DFT results

[r²SCAN] WAlGe [F222, no. 22]: worst-axis resistivity scaling figure of merit ρ_0 × λ = 19.9 ×10⁻¹⁶ Ω m²
[r²SCAN] BaAl₁₁ [I4₁/amd, no. 141]: worst-axis resistivity scaling figure of merit ρ_0 × λ = 14.0 ×10⁻¹⁶ Ω m²
[r²SCAN] ZrRh₄Al₃ [R-3m, no. 166]: worst-axis resistivity scaling figure of merit ρ_0 × λ = 24.7 ×10⁻¹⁶ Ω m²
[r²SCAN] Ti6GeBi2 [P-62m]: worst-axis resistivity scaling figure of merit ρ_0 × λ = 46.8 ×10⁻¹⁶ Ω m²
[r²SCAN] Ba₂CaPt₇B₂ [R-3m, no. 166]: worst-axis resistivity scaling figure of merit ρ_0 × λ = 59.6 ×10⁻¹⁶ Ω m²
[r²SCAN] LaCu2Al2 [I4/mmm]: worst-axis resistivity scaling figure of merit ρ_0 × λ = 12.0 ×10⁻¹⁶ Ω m²
[r²SCAN] Sc₅Sn [Cmmm, no. 65]: worst-axis resistivity scaling figure of merit ρ_0 × λ = 35.1 ×10⁻¹⁶ Ω m², degree of spin polarization of the current = -1 %
[r²SCAN] Ta4CoP [I422]: worst-axis resistivity scaling figure of merit ρ_0 × λ = 52.2 ×10⁻¹⁶ Ω m²